Simulation summary

| formula | symmetry | case | method | remark | density of states within about 0.2 eV of the Fermi energy [states/eV per atom] |
|---|---|---|---|---|---|
| Ga3Co4Mg | P4/mmm | - | LDA (VWN) | - | 0.328 |
| SnGe8C | R3m | - | DFT-LDA | doubtful: the k-mesh, or the interpolation on it, may be too coarse | 0.100 |
| Pt2NbS4Se2 | C2/m | at a pressure of 1.5 GPa | GFN1-xTB (tight binding) | - | 0.740 |
| Pd2CoGe4 | C2/m | - | r²SCAN | - | 0.369 |